DFT results

crystal  functional  shortest interatomic distance across the interface [Å]  interfacial dipole energy [eV]
orthorhombic dicalcium silicate (110) covered by orthorhombic molybdenum diphosphide (010)  r²SCAN+rVV10  2.95  1.86
chalcopyrite copper aluminum ditelluride (103) covered by cubic cobalt aluminide (110), coincidence cell 4  r²SCAN+rVV10  2.37  -0.181